Simulation summary

tetragonal Ni4CaP3 [P4/mmm] / r2SCAN / volumetric mass density: 5.80 g/cm^3 / cohesive energy per atom: 4.61 eV per atom / N(EF): 0.587 per eV per atom
double perovskite NbInBa2O6 / r2SCAN / volumetric mass density: 6.70 g/cm^3 / energy relative to competing phases: -61 meV/atom / cohesive energy per atom: 5.90 eV per atom
monoclinic GeNbTe6 [C2/m] / r2SCAN+D4 / volumetric mass density: 6.53 g/cm^3 / energy relative to competing phases: 27 meV/atom / N(EF): 0.45 per eV per atom
trigonal Y8N [P-3m1], spin-paired calculation / r2SCAN / volumetric mass density: 4.51 g/cm^3 / cohesive energy per atom: 4.53 eV per atom / N(EF): 1.827 per eV per atom
monoclinic NiCaSr [P21/m] / r2SCAN+rVV10 / volumetric mass density: 3.23 g/cm^3 / energy relative to competing phases: 44 meV/atom / cohesive energy per atom: 3.04 eV per atom / N(EF): 0.70 per eV per atom
monoclinic SnPt2BaSb [P21/m] / r2SCAN / volumetric mass density: 10.53 g/cm^3 / energy relative to competing phases: 3 meV/atom / cohesive energy per atom: 4.72 eV per atom / N(EF): 0.46 per eV per atom
monoclinic Ga7Pd4Y3 [C2/m], spin-paired calculation / r2SCAN+rVV10 / volumetric mass density: 7.81 g/cm^3 / cohesive energy per atom: 4.52 eV per atom / N(EF): 0.464 per eV per atom
FeBe8Ge3Si4P16 [I-4] / r2SCAN / volumetric mass density: 2.91 g/cm^3 / energy relative to competing phases: 58 meV/atom / cohesive energy per atom: 4.08 eV per atom / N(EF): 0.06 per eV per atom
triclinic Hf5CrBa24O36 [P-1] / r2SCANh / volumetric mass density: 6.72 g/cm^3 / energy relative to competing phases: 67 meV/atom
Ta2PtBe2 [P4/mbm] / r2SCAN / volumetric mass density: 14.51 g/cm^3 / energy relative to competing phases: -63 meV/atom / cohesive energy per atom: 6.38 eV per atom / N(EF): 0.31 per eV per atom
tetragonal Al2BeSiN4 [I-42m] / r2SCAN+rVV10 / volumetric mass density: 3.26 g/cm^3 / energy relative to competing phases: 50 meV/atom / cohesive energy per atom: 5.94 eV per atom
Ho2Be2SiO7 [P-421m] / r2SCAN / volumetric mass density: 6.52 g/cm^3 / energy relative to competing phases: -17 meV/atom
cubic Zn2RhMg [Fm-3m] / r2SCAN / volumetric mass density: 7.44 g/cm^3 / cohesive energy per atom: 2.88 eV per atom / N(EF): 0.371 per eV per atom
LuFe2BC [Cmcm] / r2SCAN / volumetric mass density: 9.06 g/cm^3 / energy relative to competing phases: 68 meV/atom / cohesive energy per atom: 5.82 eV per atom / N(EF): 0.30 per eV per atom
SrGe4O9 [C2] / r2SCAN / volumetric mass density: 4.94 g/cm^3 / cohesive energy per atom: 5.14 eV per atom
tetragonal In5CuDy [P4/mmm] / LDA / volumetric mass density: 8.81 g/cm^3 / energy relative to competing phases: 36 meV/atom / N(EF): 0.39 per eV per atom
tetragonal PbTeO3 / r2SCAN / volumetric mass density: 7.37 g/cm^3 / energy relative to competing phases: -10 meV/atom / cohesive energy per atom: 3.94 eV per atom; vs experimental value: PbTeO3 (cubic): density = 7.39 g/cm³ (directly measured density)
gittinsite (ZrCaSi2O7) / r2SCAN+rVV10 / volumetric mass density: 3.67 g/cm^3 / energy relative to competing phases: 14 meV/atom / cohesive energy per atom: 6.83 eV per atom; vs experimental value: density = 3.63 g/cm³ (gittinsite)
hexagonal GeSb4Te7 [P-3m1], spin-paired calculation / r2SCAN+rVV10 / volumetric mass density: 6.35 g/cm^3 / cohesive energy per atom: 2.85 eV per atom; vs experimental value: GeSb4Te7 (trigonal, P-3m1): density = 6.503 g/cm³ (calculated from lattice parameters)
La4RhAu3 [Pmm2] / r2SCAN / volumetric mass density: 9.68 g/cm^3 / energy relative to competing phases: 4 meV/atom / cohesive energy per atom: 4.80 eV per atom / N(EF): 0.70 per eV per atom
cubic Al2PdLi [Fm-3m] / r2SCAN / volumetric mass density: 4.99 g/cm^3 / energy relative to competing phases: -24 meV/atom / cohesive energy per atom: 3.87 eV per atom / N(EF): 0.22 per eV per atom
tetragonal Au6Sr [I4/mmm] / r2SCAN / volumetric mass density: 14.89 g/cm^3 / energy relative to competing phases: 20 meV/atom / cohesive energy per atom: 3.58 eV per atom / N(EF): 0.31 per eV per atom
hexagonal Al2Cu3Ca [P6/mmm] / r2SCAN / volumetric mass density: 4.91 g/cm^3 / energy relative to competing phases: 24 meV/atom / cohesive energy per atom: 3.78 eV per atom / N(EF): 0.35 per eV per atom
orthorhombic V2O5 [Pnma] / r2SCAN / volumetric mass density: 3.36 g/cm^3 / cohesive energy per atom: 5.80 eV per atom; vs experimental value: V2O5 (Pmmn): cohesive energy = 5.68 eV per atom (atomization enthalpy at 298 K, from measured heats, thermochemical cycle); V2O5 (orthorhombic, Pmmn): density = 3.36 g/cm³